DFT results

Sr2Cu [I4/mmm]
functional: PBEsol
lowest zone-center optical phonon frequency (negative if imaginary): 63.33 cm^-1
300 K lattice-scattering resistivity in the basal plane: 26.59 μΩ·cm
ρc (phonon-limited, 300 K): 23.07 μΩ·cm
λep: 0.351
conduction-electron mean free path at 300 K: 6.976 nm

ScTeBr [C2/m]
functional: r2SCAN+D3(BJ)
lowest zone-center optical phonon frequency (negative if imaginary): 30.76 cm^-1

Sc₃Ir₂Zn [P4/mmm]
functional: PET-OMAD-S (machine-learned potential)
lowest zone-center optical phonon frequency (negative if imaginary): 83.76 cm^-1

CaAuZn₂Sn [I4mm]
functional: HSE06
lowest zone-center optical phonon frequency (negative if imaginary): 55.26 cm^-1